Computed values

formula & system & method & remark & result \\
\hline
clean Mo(110) & full inhibitor layer of (dimethylamino)dimethyl(3,3,3-trifluoropropyl)silane (bound by SiMe2(C2H4CF3)(NMe2) → SiC7H15NF3* + ½ H2), grafting density 2.0 molecules/nm², 1.54 nm² simulation cell & r2SCAN+rVV10 & - & widest pinhole diameter upon removal of the most weakly adsorbed molecule 4.6 angstrom; surface coverage θ from the molecules' van der Waals radii 0.94; largest pinhole diameter 1.2 angstrom; mean thickness of the molecular layer, from the surface to each molecule's top atom 6.6 angstrom \\
native-oxide model for ruthenium consisting of a disordered RuO$_{2}$ layer on Ru(0001) with 3.8 OH per square nanometre & full inhibitor layer of butylphosphonic acid (bound by BuPO3H2 + OH* → PC4H10O3* + H2O), grafting density 3.8 molecules/nm², 1.57 nm² simulation cell & r2SCAN+rVV10 & one patch of a glass that a learned potential made; sensitive to the site; the layer with a gap isn't in its best packing & widest pinhole diameter upon removal of the most weakly adsorbed molecule 2.9 angstrom \\
clean W(110) & full inhibitor layer of (dimethylamino)dimethyl(3,3,3-trifluoropropyl)silane (bound by SiMe2(C2H4CF3)(NMe2) → SiC6H13NF3* + CH3*), grafting density 1.3 molecules/nm², 1.48 nm² simulation cell & r2SCAN+rVV10 & this form may be reached only by further steps & widest pinhole diameter upon removal of the most weakly adsorbed molecule 6.1 angstrom; surface coverage θ from the molecules' van der Waals radii 0.82; largest pinhole diameter 2.2 angstrom; mean thickness of the molecular layer, from the surface to each molecule's top atom 6.5 angstrom \\
TiN(100) (clean surface) & full inhibitor layer of benzaldehyde (bound by benzaldehyde → benzaldehyde*), grafting density 2.2 molecules/nm², 1.78 nm² simulation cell & r2SCAN+rVV10 & some of the full layer's molecules are radicals & widest pinhole diameter upon removal of the most weakly adsorbed molecule 6.0 angstrom; surface coverage θ from the molecules' van der Waals radii 0.89; largest pinhole diameter 1.1 angstrom; mean thickness of the molecular layer, from the surface to each molecule's top atom 3.6 angstrom \\
Si$_{0.5}$Ge$_{0.5}$(100) with OH on each dimer's Si and H on its Ge, on alternate sides of the row & full inhibitor layer of (dimethylamino)trimethylsilane (bound by SiMe3(NMe2) + H* → SiC3H9* + C2H7N), grafting density 3.3 molecules/nm², 1.22 nm² simulation cell & r2SCAN+rVV10 & - & widest pinhole diameter upon removal of the most weakly adsorbed molecule 4.2 angstrom; surface coverage θ from the molecules' van der Waals radii 0.88; largest pinhole diameter 1.4 angstrom; mean thickness of the molecular layer, from the surface to each molecule's top atom 3.6 angstrom \\
distorted cubic TaN(100), bare & full inhibitor layer of 3-hexyne (bound by hexyne → C6H9* + ½ H2), grafting density 3.2 molecules/nm², 1.54 nm² simulation cell & r2SCAN+rVV10 & its electronic state is in doubt & widest pinhole diameter upon removal of the most weakly adsorbed molecule 4.1 angstrom; surface coverage θ from the molecules' van der Waals radii 0.98; largest pinhole diameter 0.7 angstrom; mean thickness of the molecular layer, from the surface to each molecule's top atom 4.8 angstrom \\